DFT results

Q: What does r2SCAN+SOC give for the (101) surface of SrRh2As2 [I4/mmm] (15.2 Å film)?
A: The density of electronic states g(E) within roughly 0.2 eV on either side of the Fermi level is 0.406 states/eV per atom.

Q: What does MS-PBEl give for a (110)-oriented Pt2YCa surface [P4/mmm, no. 123] (9.8 Å thick)?
A: The density of electronic states g(E) within roughly 0.2 eV on either side of the Fermi level is 0.507 states/eV per atom.

Task: estimate the HSE06 hybrid DFT result for a (100)-oriented SnY5S4 surface [I4/m, no. 87] (13.3 Å thick) (remark: doubtful).
Answer: density of electronic states g(E) within roughly 0.2 eV on either side of the Fermi level 0.404 states/eV per atom

Task: estimate the r2SCAN+SOC result for SnSiGe2 [P-3m1].
Answer: density of electronic states g(E) within roughly 0.2 eV on either side of the Fermi level 0.024 states/eV per atom

Q: What does r2SCAN meta-GGA give for a (100)-oriented Ni2ScP2 surface [I4/mmm, no. 139] (5.6 Å thick)?
A: The density of electronic states g(E) within roughly 0.2 eV on either side of the Fermi level is 0.636 states/eV per atom.

Q: What does WC give for IrTaTi2 [P4/mmm, no. 123]?
A: The density of electronic states g(E) within roughly 0.2 eV on either side of the Fermi level is 0.907 states/eV per atom and the average vF is 3.544 10⁵ m/s.

Task: estimate the HSE06 hybrid DFT result for a (10-10) film of La2PdAl6 (about 10 Å thick (on the ordered crystal's own axes)).
Answer: density of electronic states g(E) within roughly 0.2 eV on either side of the Fermi level 0.363 states/eV per atom

Task: estimate the HSE06 hybrid DFT result for CoRu5 [R32, no. 155].
Answer: density of electronic states g(E) within roughly 0.2 eV on either side of the Fermi level 0.764 states/eV per atom

Task: estimate the r2SCAN meta-GGA result for a (10-11)-oriented LaC8 surface [P6/mmm, no. 191] (6.3 Å thick).
Answer: density of electronic states g(E) within roughly 0.2 eV on either side of the Fermi level 0.159 states/eV per atom

Q: What does DFT-LDA give for the (10-11) surface of ScCr6Ge6 [P6/mmm] (3.8 Å film) (remark: doubtful: the cells may be in different spin or electronic states, so their differences needn't come from the stated change)?
A: The density of electronic states g(E) within roughly 0.2 eV on either side of the Fermi level is 0.576 states/eV per atom.

Q: What does r2SCAN meta-GGA give for a (100)-oriented PtFe8 surface [I4/mmm, no. 139] (8.6 Å thick)?
A: The density of electronic states g(E) within roughly 0.2 eV on either side of the Fermi level is 0.683 states/eV per atom, the DOS spin polarization near EF is -62.06 % and the highest spin moment of any atom is 3.122 Bohr magnetons.

Task: estimate the HSE12s result for Rh3In4 [R-3m].
Answer: density of electronic states g(E) within roughly 0.2 eV on either side of the Fermi level 0.399 states/eV per atom

Task: estimate the r2SCAN meta-GGA result for a (11-20)-oriented Cu2ScCaGe2 surface [P-3m1, no. 164] (6.3 Å thick).
Answer: density of electronic states g(E) within roughly 0.2 eV on either side of the Fermi level 0.662 states/eV per atom

Task: estimate the r2SCAN+rVV10 result for Cr8V [I4/mmm, no. 139].
Answer: density of electronic states g(E) within roughly 0.2 eV on either side of the Fermi level 0.530 states/eV per atom

Task: estimate the WC result for the (110) surface of MnFe3 [P4/mmm] (7.8 Å film).
Answer: density of electronic states g(E) within roughly 0.2 eV on either side of the Fermi level 1.184 states/eV per atom, DOS spin polarization near EF 18.27 % and highest spin moment of any atom 2.432 Bohr magnetons

Task: estimate the OFR2 result for CrB [Cmcm].
Answer: density of electronic states g(E) within roughly 0.2 eV on either side of the Fermi level 0.641 states/eV per atom and average vF 3.446 10⁵ m/s

Q: What does PBEsol+U give for L12 In3Tm?
A: The density of electronic states g(E) within roughly 0.2 eV on either side of the Fermi level is 0.374 states/eV per atom, the average vF is 9.422 10⁵ m/s, the DOS spin polarization near EF is 0.44 % and the highest spin moment of any atom is 1.053 Bohr magnetons.

Q: What does r2SCAN+SOC give for Cu4Hf3Si2 [P-62m, no. 189]?
A: The density of electronic states g(E) within roughly 0.2 eV on either side of the Fermi level is 0.307 states/eV per atom.

Q: What does HISS give for a (110)-oriented GaPdNb surface [I4mm, no. 107] (6.1 Å thick)?
A: The density of electronic states g(E) within roughly 0.2 eV on either side of the Fermi level is 0.285 states/eV per atom.

Q: What does HSE06 hybrid DFT give for the (11-20) surface of HfZr2N [R-3m] (8.0 Å film)?
A: The density of electronic states g(E) within roughly 0.2 eV on either side of the Fermi level is 0.688 states/eV per atom.

Q: What does DFT (PBEsol) give for the (100) surface of MnCo [Pmma] (5.8 Å film) (remark: doubtful)?
A: The density of electronic states g(E) within roughly 0.2 eV on either side of the Fermi level is 1.327 states/eV per atom, the DOS spin polarization near EF is 12.10 % and the highest spin moment of any atom is 1.918 Bohr magnetons.

Q: What does optPBE-vdW give for a (110)-oriented GaPd2Y surface [Pnma, no. 62] (7.6 Å thick)?
A: The density of electronic states g(E) within roughly 0.2 eV on either side of the Fermi level is 0.536 states/eV per atom.

Q: What does r2SCAN meta-GGA give for a (11-20)-oriented Al3Ag4 surface [R-3m, no. 166] (5.8 Å thick) (remark: doubtful)?
A: The density of electronic states g(E) within roughly 0.2 eV on either side of the Fermi level is 0.279 states/eV per atom.

Task: estimate the WC result for a (311)-oriented Ir2Si surface [Fm-3m, no. 225] (11.8 Å thick).
Answer: density of electronic states g(E) within roughly 0.2 eV on either side of the Fermi level 0.866 states/eV per atom

Task: estimate the r2SCAN+D3(BJ) result for the (100) surface of CePdAl3 [I4mm] (4.3 Å film).
Answer: density of electronic states g(E) within roughly 0.2 eV on either side of the Fermi level 1.519 states/eV per atom

Q: What does HSE06 hybrid DFT give for a (11-20)-oriented GaTi4GeN2 surface [P-6m2, no. 187] (7.5 Å thick)?
A: The density of electronic states g(E) within roughly 0.2 eV on either side of the Fermi level is 0.361 states/eV per atom.

Task: estimate the TM result for AlRu3Ta2 [P4/mmm, no. 123].
Answer: density of electronic states g(E) within roughly 0.2 eV on either side of the Fermi level 0.782 states/eV per atom

Q: What does r2SCAN+SOC give for a (11-20)-oriented ordered In0.5Ga0.5P0.25Sb0.75 surface [R-3m, no. 166] (7.9 Å thick) (remark: doubtful)?
A: The density of electronic states g(E) within roughly 0.2 eV on either side of the Fermi level is 0.279 states/eV per atom.

Q: What does rMS-RPBEl give for the (10-10) surface of Ru4Pt [P63/mmc] (9.4 Å film)?
A: The density of electronic states g(E) within roughly 0.2 eV on either side of the Fermi level is 1.249 states/eV per atom.

Q: What does HSE06 hybrid DFT give for a (110)-oriented Al4Ni2RhIr surface [P4/mmm, no. 123] (4.1 Å thick) (remark: doubtful)?
A: The density of electronic states g(E) within roughly 0.2 eV on either side of the Fermi level is 0.386 states/eV per atom.

Task: estimate the HSE06 hybrid DFT result for a slab cut parallel to the (0001) plane of Au3Mn (approximately 9 Å thick, with Pt on the outermost Au sites) (remark: doubtful).
Answer: density of electronic states g(E) within roughly 0.2 eV on either side of the Fermi level 0.315 states/eV per atom and DOS spin polarization near EF 9.67 %

Task: estimate the HISS result for a slab cut parallel to the (010) plane of PdTi (~11 Å thick, indexed on the ordered crystal's axes, outermost Pd replaced by Ni).
Answer: density of electronic states g(E) within roughly 0.2 eV on either side of the Fermi level 0.697 states/eV per atom